Simulation summary

Within DFT (r2SCAN), Hf2PtCu in P21/m is found to have an absorption of a small sphere in water (400 to 700 nm) of 18 μm²/μm³ and an absorption of a small sphere in water (700 to 1350 nm) of 4.9 μm²/μm³.

Within r²SCAN+rVV10, monoclinic barium cerium protactinium antimonide (Ba₂CePaSb₄) in P2/m, #10 is found to have a magnetic moment of 0.00 μB/atom.